Calculated properties

When bromine-site sulfur (SBr) in a sheet of InBiPBr (doped with 25% sulfur, biaxially strained in-plane by +2%) is calculated with PBEsol (remark: doubtful), the work function is 5.29 eV.

Experimentally, the (111) surface of Pd (Fm-3m) has a work function of 5.16 eV (single crystal, (111) face). When a (111)-oriented Pd surface in Fm-3m, #225 (6.7 Å thick film) is calculated with optB86b-vdW, the work function is 5.51 eV.

We ran rSCAN on a (100)-oriented Ti<sub>2</sub>SiGe surface in Pmn2<sub>1</sub>, #31 (9.2 Å thick film) and found that its work function is 4.00 eV.

When a nanosheet of Bi<sub>2</sub>TaNbSe<sub>8</sub> is calculated with LDA, the work function is 5.73 eV.

When a nanosheet of ScInSe<sub>3</sub> in P3m1, #156 (3 layers thick) is calculated with LDA (remark: doubtful: the k-mesh, or the interpolation on it, may be too coarse), the work function is 3.69 eV.

When a sheet of HfTiS2Se2 in Pm (2 layers) is calculated with LDA (remark: doubtful), the work function is 5.56 eV.

When a (100)-oriented PdNiSi<sub>2</sub> surface in Pmn2<sub>1</sub>, #31 (5.1 Å thick film) is calculated with PBE, the work function is 4.50 eV.

When a (001)-oriented FeNiSi<sub>2</sub> surface in P2<sub>1</sub>, #4 (8.9 Å thick film) is calculated with PBE (remark: doubtful), the work function is 4.59 eV.